Simulation summary

We ran r2SCAN on LuWOs2 intermetallic in Pm-3m, No. 221 and found that its density is 18.59 g/cm³, its energy above competing phases is 303 meV/atom, its cohesive energy is 7.14 eV/atom and its states at Fermi level is 0.80 per eV per atom. We ran r2SCAN on GdPd6Bi intermetallic in P4/mmm, No. 123 and found that its density is 12.05 g/cm³, its energy above competing phases is 4 meV/atom, its cohesive energy is 4.40 eV/atom and its states at Fermi level is 0.24 per eV per atom. We ran r2SCAN on K2S2O7 in P1, No. 1 and found that its density is 2.37 g/cm³ and its energy above competing phases is 18 meV/atom. Experimentally, K2S2O7 (C2/c) has a density of 2.512 g/cm³ (298 K). We ran r2SCAN+rVV10 on CsAgC4Cl2 in Pm, No. 6 and found that its density is 3.97 g/cm³, its energy above competing phases is 47 meV/atom and its cohesive energy is 5.39 eV/atom. We ran r2SCAN+rVV10 on Sc(SO4)Cl in P4/nmm, No. 129 and found that its density is 2.77 g/cm³ and its cohesive energy is 5.18 eV/atom. We ran PBE on the sodium lithium nickel hydride Na2LiNiH6 in Fm-3m, No. 225 and found that its density is 2.16 g/cm³, its energy above competing phases is 39 meV/atom, its cohesive energy is 2.39 eV/atom and its states at Fermi level is 0.27 per eV per atom. When NO3Br in Pnma is calculated with r2SCAN+rVV10, the density is 2.83 g/cm³, the energy above competing phases is 59 meV/atom and the cohesive energy is 3.06 eV/atom. When LaIr2Ga3 in P6/mmm is calculated with r2SCAN, the density is 11.22 g/cm³, the cohesive energy is 5.08 eV/atom and the states at Fermi level is 0.62 per eV per atom. When LiFeAs2O7 in C2, No. 5 is calculated with r2SCAN+U, the density is 4.19 g/cm³ and the energy above competing phases is -16 meV/atom. We ran r2SCAN on SrBiO3 in Pnma and found that its density is 7.39 g/cm³, its energy above competing phases is 23 meV/atom, its cohesive energy is 4.49 eV/atom and its states at Fermi level is 0.19 per eV per atom. When rock-salt CaSe in Fm-3m, No. 225 is calculated with r2SCAN, the density is 3.78 g/cm³ and the cohesive energy is 4.63 eV/atom. Experiment gives it a density of 3.8 g/cm³ and a cohesive energy of 776 kJ/mol (heats of formation). We ran r2SCAN on K3ReH6 in Fm-3m and found that its density is 3.30 g/cm³, its energy above competing phases is 160 meV/atom and its cohesive energy is 2.55 eV/atom. We ran r2SCAN on the neodymium palladium arsenide Nd2PdAs2 in P6_3/mmc, No. 194 and found that its density is 7.55 g/cm³, its energy above competing phases is 0 meV/atom and its states at Fermi level is 0.25 per eV per atom. We ran PBE on the scandium aluminum silicide Sc3Al8Si in P4/mmm, No. 123 and found that its density is 3.08 g/cm³, its energy above competing phases is 28 meV/atom, its cohesive energy is 4.12 eV/atom and its states at Fermi level is 0.39 per eV per atom. When Cs2NiMnF6 in R-3m is calculated with r2SCAN, the density is 5.01 g/cm³, the energy above competing phases is 7 meV/atom and the cohesive energy is 4.24 eV/atom. We ran r2SCAN+U+rVV10 on Mn2SiO4 in Pnma, No. 62 and found that its density is 4.16 g/cm³ and its energy above competing phases is -26 meV/atom. Measurements on Mn2SiO4 (Pnma) find a density of 4.1 g/cm³ (293 K).